We ran MN12-SX on A15 trivanadium silicide (space group Pm-3n) and found that its D(E) averaged from about 0.4 eV below to about 0.4 eV above EF is 0.863 states/eV per atom.
We ran r²SCAN on a neutral missing niobium atom in LiNbO6Sc2 (space group R3) (40-atom cell) and found that its total spin magnetic moment of the cell is 5 μ_B and its largest single-site spin moment (m_max) is 0.782 μ_B.
When Ta substituting for Cu in 2H-CuAlO2 (space group P63/mmc) (25% Ta) is calculated with DFT-LDA (remark: doubtful), the total spin magnetic moment of the cell is 0.380 μ_B and the largest single-site spin moment (m_max) is 0.235 μ_B.
We ran GGA-PBEsol on Al2LaSiSn (space group Cmcm) and found that its formation energy per atom is -0.3 eV atom⁻¹.